r2SCAN+rVV10+SOC predicts that SnPo in F-43m, #216 has a theoretical electronic band gap of 0.00 eV.
DFT-HSE06 gives SrCdC2N4 in R-3m, #166 (1 + 1 superlattice) a theoretical electronic band gap of 4.02 eV.
DFT-HSE06 predicts that HfCuZn6 in P4/mmm, #123 has a theoretical electronic band gap of 0.00 eV.
r2SCAN0 predicts that RbCdYCl6 in P312, #149 has a theoretical electronic band gap of 6.80 eV.